First-principles data

- SiH2OCH(CH2N(CH3)2)(CH3) adsorbed on Ni/Si-terminated NiSi(010) (axes b < a < c): rev-vdW-DF2 minimum adsorbate–surface N–Si distance 2.20 angstrom, minimum adsorbate–surface O–Si distance 1.88 angstrom, minimum adsorbate–surface Si–Ni distance 2.30 angstrom, shortest bond from adsorbate Si to surface Si 2.36 angstrom, minimum adsorbate–surface H–Ni distance 1.55 angstrom, max. C-C bond length (adsorbate) 1.53 angstrom
- Si-Si scission by HF(aq) (Si model cluster: Si(SiH₃)₃-SiH₃), 3 extra explicit H2O, [etchant] = 1 M, associative pathway: ωB97M-V/SMD//B3LYP-D4 (remark: this method missed its lab check) electronic energy change on forming the reactant complex from the isolated reactants -18.0 kJ/mol, TS1 electronic energy relative to the free reactants (Si-F bond forms) 73.4 kJ/mol, ΔE_el(separated reactants → intermediate adduct) 53.9 kJ/mol, electronic energy of the second transition state relative to the separated reactants (Si-Si breaks and 2 H transfers) 93.8 kJ/mol, ΔE_elec of the product complex vs. separated reactants -67.7 kJ/mol
- gas-phase ion-pair formation e⁻ + GaH(OMe)2 → Ga(OMe)2⁺ + H⁻ + e⁻: CCSD(T)//ωB97X-D3(BJ) (remark: not checked against measurements) 0 K thermochemical limit for the reaction 10.09 eV
- tetragonal (P42/nmc) Hf0.5Zr0.5O2 with Al on 12.5% of the cation sites and compensating vacancies on 3.12% of the O sites, clamped to the polar phase's (111) plane at +2% biaxial strain, in its own lowest orientation, one quasi-random Hf14Zr14Al4O62 cell: r²SCAN+rVV10 (remark: the tetragonal cell is distorted, and is tetragonal only on average) effective coordination number of aluminum 4.4, mean bond length at Al sites 1.839 angstrom, effective coordination number of hafnium 6.3, mean bond length at Hf sites 2.121 angstrom, effective coordination number of zirconium 6.6, mean bond length at Zr sites 2.153 angstrom
- elementary step CH₃OH* → CH₃* + OH* on the Ru/Si-terminated (110) surface of RuSi in the CsCl structure type: r²SCAN+rVV10//rev-vdW-DF2 (remark: not checked against measurements) reaction energy for separately adsorbed reactants and products -0.31 eV
- GaSb (space group No. 216), substitutional Cd on the Ga sublattice at an anti-phase boundary on (110), q = -1, with respect to the same defect in the bulk: PBEsol on rescaled r²SCAN geometries (VASP) (remark: not checked against measurements) site energy at 1.0 Å from the fault center with 1 Ga and 3 Sb neighbors 0.210 eV, E_seg (3.3 Å from the fault midplane, coordinated by 4 Sb) -0.028 eV
- hydroxyl-terminated α-Al₂O₃(0001) (15.3 μ-OH/nm²), band of the bend of OH bonded to two Al (mixed with the bend of OH bonded to two Al and Hf; the lower in wavenumber of 2 such; 3 modes per cell) at the reacting site after the step O-H* + HfI4 → O-HfI3* + HI, computational cell 1.4 nm² in area: DFT-PBEsol (remark: such values missed their lab check in r2SCAN+rVV10; the product may have lower forms) ω_harm (intensity-weighted mean) 810 1/cm
- amorphous Si₃N₄ surface with 4.3 NH₂ nm⁻² and 4.3 NH nm⁻², reaction [C2H3O2]* + Hf(NEtMe)4 → NEtMe* + [C2H3O2]Hf(NEtMe)3 (Hf(NEtMe)4 = tetrakis(ethylmethylamido)hafnium) at a full inhibitor layer of acetic acid (bound by AcOH + NH2* → C2H3O2* + NH3; 4.3 per nm²), 1.16 nm² slab cell, gas phase at 10 Pa: transition-state theory on ωB97M-V//r²SCAN+rVV10 (remark: not checked against measurements; crowded by its periodic images; from a constrained structure, not a true saddle; its edge-sharing tetrahedra may be unusually reactive; one patch of a glass that a learned potential made; the slab has a lower form; with estimated vibrations) base-10 logarithm of the unimolecular rate constant from the adsorbed state in s⁻¹ at 250 °C -14.1
- isolated neutral He–Ar atom pair, lowest-lying state found, unrestricted orbitals: scalar-relativistic r²SCAN difference between the numbers of majority- and minority-spin electrons at 2.8 Å 0.00
- S at the Cu(111)/Al-terminated wurtzite AlN(0001) coincidence interface, 0.72 nm² of interface per solute atom, surface cell ratio 13:9, relative rotation 13.9°, residual AlN strain -2.2% / -2.2%: RPBE (remark: the same calculation in r2SCAN missed its lab check; an idealized interface, with no sites tried inside the AlN; the conductor would break within itself first) Rice-Wang change in work of separation per solute atom, solute on the Cu fracture surface (negative if embrittling) -0.78 eV
- a 2-atom Co cluster on Si(100)-(2×1), with one F on each dimer atom, lowest form found, including any reaction with the surface: r²SCAN+rVV10 (remark: this method missed its lab check; an atom lies within the surface; it reacts with the surface, and a lower structure may well be missing) energy gain per atom on clustering of isolated adatoms (positive if clustering is favorable) 0.08 eV, binding energy per atom relative to free atoms (positive = bound) 3.87 eV
- rutile-type TiO₂–ZrO₂ superlattice with (001) interfaces, 5 and 1 cation planes in turn, stress-free, space group Cmcm, the ideal rutile cell's axes a ≤ b: DFT (LDA) (remark: not checked against measurements; the rutile cell can't hold a distortion that may lower it) cell parameter a 4.598 angstrom, unit-cell dimension b 4.598 angstrom, c lattice parameter 2.975 angstrom, V/f.u. 31.45 Å^3, largest absolute difference between a cell angle and 90° 0.5 degrees
- unsupported (1̄01) nanosheet comprising 8 cationic layers of m-HfO₂ (P21/c), double-sided NH₃ adsorption, 3 per side per 35 Å² cell: one-shot HSE06 on r²SCAN+rVV10 orbitals and geometries (remark: not checked against measurements; some molecules are loosely bound and turn easily; sensitive to the arrangement of H; the k-mesh can miss a band edge) EA (bulk band edge, higher-vacuum-level surface) -0.35 eV, electron affinity from the bulk CBM at the surface with the lower vacuum level -0.86 eV
- amorphous SiO₂ containing one OH for every six silicon atoms (simulated as Si₃₆O₇₅H₆), reaction Si-O + NH3 → Si-NH2 + H-O of one molecule with one Si-O bond, one bond chosen as representative, 1.61 Å long, coordination 4 O at the attacked Si and 2 Si at the leaving O, angle at that O 156°: r²SCAN+rVV10 (remark: the glass is a bond-switching model) ZPE(pre-reaction complex) − ZPE(free molecule) − ZPE(empty glass) 0.07 eV, zero-point vibrational energy (ZPVE) correction to the saddle-point energy relative to the free molecule and the gas-free glass 0.01 eV, ZPVE contribution to the reaction energy ΔE_r (w.r.t. the gas-phase reactant and guest-free glass) 0.08 eV
- breaking of the In-N bond in a cluster model of InN, InCl₂(H₂O)-NH₂, on reaction with HBr in the aqueous phase, 3 additional explicit water molecules, 1 M preassociated etchant, incoming ligand binds to the metal first: ωB97M-V/C-PCM//B3LYP-D4 (remark: this method missed its lab check; the vibrations don't confirm a saddle; includes the metal's uptake of water; the metal may hold too few waters) Gibbs free energy change at 25 °C from the separated reactants to transition state 1 (In-Br bond-forming step) -44.2 kJ/mol
- Al₃Ru₂ (space group No. 139), O at a vacancy trap on the Al sublattice, the lowest of the inequivalent Al sites, O next to 4 Al and 1 Ru, one Ru atom moved from its own site to a site of Al, including the vacancy's formation, O taken from H2O with release of H2, removed Al referred to the pure element: r²SCAN+rVV10 on rescaled r²SCAN geometries (remark: not checked against measurements) heat of solution without zero-point correction 3.35 eV, heat of solution with the ZPE correction calculated in r2SCAN 3.12 eV
- In-Ga-Zn oxide (amorphous, 4:1:1 metal atomic ratio), Ga atom (bonded to 4 O at 1.79 to 1.92 Å), pristine, quenched model 2: HSE06 on r²SCAN geometries (remark: such values missed their lab check; a learned potential made the glass) ⁷¹Ga C_Q 19.2 MHz
- the aqueous cleavage of the Si-Si bond of Si(GeH3)(SiH3)(OH)-SiH3 (a cluster model of SiGe) by F⁻, 3 further explicit waters, etchant at 1 mol/L, associative path: r²SCAN-D4/SMD//B3LYP-D4 (remark: this method missed its lab check; the change with temperature is unreliable) log10(k_Eyring/s⁻¹) per bond at 80 °C with 1 mol/L etchant 0.9
- InAl7N8 (space group Cm), Y on In's site, an ordered alloy: DD-RSH-CAM shortest Y–N separation, defect charge +2 2.13 angstrom, Δr(Y) from the lattice site, q = +2 0.12 angstrom, shortest Y–N separation, defect charge +1 2.12 angstrom, Δr(Y) from the lattice site, q = +1 0.14 angstrom
- amorphous indium zinc oxide with an atomic In:Zn ratio of 1:2, Zn atom (bonded to 4 O at 1.91 to 2.14 Å), pristine, quenched model 2: HSE06 on r²SCAN geometries (remark: such values missed their lab check; a learned potential made the glass) ⁶⁷Zn quadrupole coupling C_Q (eQV_zz/h) 27.0 MHz
- amorphous SiO2 with 4.1 Si-CH3 per nm², band of the antisymmetric C-H stretch of CH3 bonded to Si (11 modes per cell), computational cell 1.5 nm² in area: DFT-PBEsol (remark: one small patch, and a learned potential made the glass) average bond length for the stretching mode 1.101 angstrom
- monolayer MoS2 on a polar monolayer of α-In2Se3, √7×√7 on 2×2 cells, rotated by 19°, the polar layer strained to fit, as the polar layer's dipole switches from away from MoS2 to toward it: rev-vdW-DF2 (remark: not checked against measurements) area-normalized energy change 1.26 meV/Å^2, change in the electric potential rise from the lower to the upper vacuum region 2.052 V, change in the MoS₂ conduction band edge measured from the polar layer's conduction band edge -0.968 eV, average ESP shift at MoS₂ sites relative to polar-layer sites 0.970 V
- AlF₂I on Al-terminated Al₃Ta(110): rev-vdW-DF2 (remark: this method missed its lab check) surface binding energy of the adsorbate, E_b (negative if bound) -2.52 eV, ΔE_form (ref. Al(s), HF(g), HI(g), H₂(g)) -5.90 eV
- gas-phase ion-pair formation e⁻ + Hf(MeCp)(NMe2)3 → Hf(MeCp)(NMe2)2⁺ + NMe2⁻ + e⁻: ωB97M-V//ωB97X-D3(BJ) (remark: not checked against measurements) 0 K thermochemical limit for the reaction 8.62 eV
- free-standing wurtzite (P6_3mc) ZnO(0001) slab with 3 cation layers, 2×2 slab, positive and negative faces covered with OH⁻ and H⁺, respectively, at 2 per 36 Å² each: HSE06 on r²SCAN+rVV10 geometries (remark: not checked against measurements; sensitive to the arrangement of H; the k-mesh can miss a band edge) E_ea relative to the bulk conduction-band edge (positively polarised face) 2.39 eV, bulk-referenced electron affinity (negative polarization face) 3.34 eV
- CsCl-type AuMg, DFT-r2SCAN optimised crystal structure: LAK + Boltzmann transport with a constant relaxation time (remark: the same calculation in r2SCAN missed its lab check on Hall coefficients for a constant mean free path) normal Hall coefficient at 295 K (low field, negative for n-type conduction) -0.616 ×10⁻¹⁰ m³/C
- dissociation of adsorbed (CH₃)₃CNH₂ into adsorbed CH₃C(CH₂)(CH₃)NH₂ and H on Mo(110): optB88-vdW//rev-vdW-DF2 (remark: the same calculation in rev-vdW-DF2 missed its lab check) E_a from the adsorbed reactant 0.72 eV, E_a,app (from the gas-phase reactant) -0.68 eV
- amorphous sp²-bonded BN, one HCl molecule, at one cell's lowest site, centred 2.97 Å from the nearest atom of the undisturbed glass, closest contact H to N 2.17 Å: r²SCAN+rVV10 (remark: not checked against measurements; the glass is a bond-switching model; for the intact gas, which may also react with the glass) solution energy E_sol (gas-phase reference, negative = bound) -0.43 eV, change in zero-point energy on dissolution 0.05 eV
- P substituting for Si at the Σ9 (221)[1-10] symmetric tilt grain boundary in fluorite CoSi2, solute coverage of one atom per 1.27 nm²: DFT-PBEsol (remark: not checked against measurements) min E_seg vs. substitutional solute in bulk CoSi₂ (E_seg < 0: segregation favored) -0.30 eV
- gas-phase reaction HfCl3(OMe) → HfHCl3 + HCHO: transition-state theory on ωB97M-V//PBE0-D3(BJ) (remark: not checked against measurements; the saddle lies below the separated products) log10 of the high-pressure-limit rate constant in s⁻¹ at 200 °C -14.0, log10 of the high-pressure-limit rate constant in s⁻¹ at 300 °C -9.1, log10 of the high-pressure-limit rate constant in s⁻¹ at 400 °C -5.7
- isolated neutral Ru–Tl atom pair, lowest state found, V(r)/(Z_1Z_2e²/4πε_0r): scalar-relativistic r²SCAN (remark: not checked against measurements; lacks spin-orbit coupling, which matters here) screening function at an interatomic distance of 1.1 Å 0.00400, screening function at an interatomic distance of 1.2 Å 0.00286, screening function at an interatomic distance of 1.3 Å 0.00204, screening function at an interatomic distance of 1.4 Å 0.00144, screening function at an interatomic distance of 1.5 Å 0.00101, screening function at an interatomic distance of 1.6 Å 0.000698
- isolated neutral N–In atom pair, classical trajectories on the repulsive branch of the lowest potential curve found, at the stated c.m. energy: scalar-relativistic PBE0 (remark: not checked against measurements) diffusion cross section at 100 eV 2.79 Å², diffusion cross section at 300 eV 1.63 Å², diffusion cross section at 1000 eV 0.811 Å², diffusion cross section at 3000 eV 0.362 Å²